compound	system	method	remark	0 K thermochemical threshold energy [eV]
gas-phase dissociative electron attachment e⁻ + SiH(NEt2) → SiH + NEt2⁻	-	ωB97M-V//ωB97X-D3(BJ)	not checked against measurements	3.39
the gas-phase dissociative electron attachment e⁻ + MoF2Cl3 → MoF2Cl2⁻ + Cl	-	r²SCAN-D4//ωB97X-D3(BJ)	not checked against measurements	0.26
gas-phase ion-pair formation e⁻ + InMe(OH)2 → In(OH)2⁻ + CH3⁺ + e⁻	-	PBE0-D3(BJ)//ωB97X-D3(BJ)	not checked against measurements	10.26
gas-phase ion-pair formation e⁻ + SnCl4(thf) → SnCl4⁻ + THF⁺ + e⁻	thf: tetrahydrofuran	ωB97M-V//ωB97X-D3(BJ)	not checked against measurements	7.37
CF2⁻ formation from gaseous C2F3I by electron-induced ion-pair dissociation, leaving CFI⁺	parent molecule: trifluoroiodoethylene	PBE0-D3(BJ)//ωB97X-D3(BJ)	not checked against measurements	12.84
gas-phase dissociative ionization e⁻ + AlH2(vinyl) → AlH(vinyl) + H⁺ + 2 e⁻	-	B2GP-PLYP-D3(BJ)//ωB97X-D3(BJ)	not checked against measurements	17.12
dissociation of an isolated SiFI2 molecule into SiI2 and F⁻ upon capture of a free electron	-	PBE0-D3(BJ)//ωB97X-D3(BJ)	not checked against measurements	1.46
the gas-phase dissociative electron attachment e⁻ + SnH3(NH2) → SnH2(NH2) + H⁻	-	PBE0-D3(BJ)//ωB97X-D3(BJ)	not checked against measurements	2.36
gas-phase dissociative electron attachment e⁻ + c-C4HF7 → C4HF6⁻ (SMILES F[C]1C(F)C(F)(F)C1(F)F) + F	parent molecule: heptafluorocyclobutane	ωB97M-V//ωB97X-D3(BJ)	not checked against measurements	2.24
gas-phase dissociative electron attachment e⁻ + Nb(NtBu)Br → Nb(NtBu) + Br⁻	-	PBE0-D3(BJ)//ωB97X-D3(BJ)	not checked against measurements	0.77
the gas-phase dissociative ionization e⁻ + Ta(O)H(OiPr)2 → TaH(OiPr)2⁺ + O + 2 e⁻	-	r²SCAN-D4//ωB97X-D3(BJ)	not checked against measurements	14.37
dissociation of an isolated TaH2Cl2 molecule into TaHCl2 and H⁻ upon capture of a free electron	-	PBE0-D3(BJ)//ωB97X-D3(BJ)	not checked against measurements	2.29